DFT results

When a Ga atom (with a share of the trapped electrons; neighbours O at 1.88, 1.88, 1.90, 2.07 and 2.09 Å; nearest metal In at 2.93 Å; 2.24 Å from the defect) at an O vacancy (charge 0; the missing O was bonded to 3 In and 1 Ga; nearest metals In at 1.7 Å, In at 2.2 Å, Ga at 2.2 Å, In at 2.3 Å and Ga at 3.5 Å) in InGaZnO4 in the amorphous state is calculated with HSE06 ΔSCF on r2SCAN geometries (remark: not checked against measurements; a learned potential made the glass; it may ionize in a larger cell), the Ga 2p XPS binding energy shift vs. the mean over Ga atoms in the defect-free film is -0.41 eV.

We ran LAK ΔSCF on r2SCAN geometries on a Ga atom (neighbours O at 1.79, 1.85, 1.94 and 2.07 Å; nearest metal Ga at 3.01 Å; 2.43 Å from the defect) at an O vacancy (charge +2; the missing O was bonded to 3 Ga; nearest metals Ga at 2.4 Å, Ga at 2.5 Å, Ga at 2.6 Å, Ga at 3.5 Å and Ga at 3.5 Å) in Ga2O3 in the amorphous state (remark: not checked against measurements; a learned potential made the glass; includes a lasting rearrangement of the glass; without the cell's charged background, about 0.2 eV higher per unit of positive charge) and found that its Ga 2p XPS binding energy shift vs. the mean over Ga atoms in the defect-free film is 1.12 eV.